* adsorbate-free Pt(111), Cl atom (bonded to Mo, and to Pt of the surface; Cl-Mo 2.73 Å, Cl-surface Pt 2.34 Å) of intact adsorbed MoO2Cl2, adsorbed at an areal density of 0.94/nm²: r²SCAN on r²SCAN+rVV10 geometries (remark: partly dissociated, with a bond stretched by over 18%) Cl Bader charge (ground state) -0.42 e, final-state partial charge on Cl from Bader analysis, including the charge of the core hole 0.03 e, extra electrons in the adsorbate's Bader volumes with the core hole relative to the ground state (overestimate of charge transfer) 0.66